DFT results

[GGA-PBEsol] Al2CS [R3m]: E_f = -0.5 eV atom⁻¹
[GGA-PBE] MnCoNi2B2 [Fmm2]: E_f = -0.3 eV atom⁻¹
[PET-OMat-S (machine-learned potential)] VW [Cmmm]: E_f = -0.1 eV atom⁻¹
[rev-vdW-DF2] SiGe2C [P3m1]: E_f = 0.6 eV atom⁻¹
[SevenNet-0+D3(BJ) (machine-learned potential)] Li4SrS2Br2 [P4/mmm]: E_f = -1.7 eV atom⁻¹
[PET-MAD-S 1.6 (machine-learned potential)] Sn2Te2SeS [Pm]: E_f = -0.2 eV atom⁻¹
[GGA-PBEsol] Mo5Co3Pt2 [P4/mmm] (remark: doubtful: it includes the strain energy of another functional's geometry): E_f = -0.1 eV atom⁻¹
[GGA-PBE] TbNi9In2 [P4/mbm]: E_f = -0.2 eV atom⁻¹
[LDA] CTe3S [Cm] (remark: doubtful: it includes the strain energy of another functional's geometry): E_f = 0.7 eV atom⁻¹
[LDA] ZnGeN2 [P3m1] (remark: doubtful: it includes the strain energy of another functional's geometry): E_f = -0.3 eV atom⁻¹
[PBE+D3(BJ)] W3MoS4Te4 [P3m1]: E_f = -0.5 eV atom⁻¹
[SevenNet-0 (machine-learned potential)] Be3ZnO4 [Amm2]: E_f = -2.4 eV atom⁻¹
[r²SCAN] In2AuSb [F-43m]: E_f = 0.1 eV atom⁻¹
[optB88-vdW] CoCrS2Cl2, sheet: E_f = -0.9 eV atom⁻¹
[PBE+U] EuPdIn [Pnma]: E_f = -0.7 eV atom⁻¹
[MACE-MPA-0 (machine-learned potential)] Pd4SiGe3 [Pm]: E_f = -0.5 eV atom⁻¹